Computed values

- α-Zn2SiO4(21-31) on rhombohedral Bi2GeTe4(0001): r²SCAN+rVV10 separation work 0.421 J/m², minimum atom–atom distance between film and substrate 2.68 angstrom, interfacial dipole 0.956 eV
- CuAu-type NbIr(100) on orthorhombic PtO2(100): r²SCAN+rVV10 minimum atom–atom distance between film and substrate 1.97 angstrom, interfacial dipole -2.98 eV
- trigonal BaSb2O6 (barium antimonate) [#162]: r2SCAN r²SCAN adhesion energy per unit area on silver (001) 0.35 J/m²
- InSb/Hg0.5Cd0.5Te on InSb(110): HSE06 + SOC valence band offset (InSb relative to Hg0.5Cd0.5Te) 0.367 eV, calculated bandgap of InSb 0.0771 eV, calculated bandgap of Hg0.5Cd0.5Te 0.426 eV